Calculated properties

With optB88-vdW//r2SCAN+rVV10, we obtain for bis(ethylcyclopentadienyl)ruthenium adsorbed on a full inhibitor layer of C6H6 (bound by C6H6 → C6H6*; 2.5 per nm²), less one molecule per cell, on clean ruthenium (0001) surface (1.57 nm² supercell) (remark: not checked against measurements) a molecular adsorption energy (negative if bound) of -1.02 eV.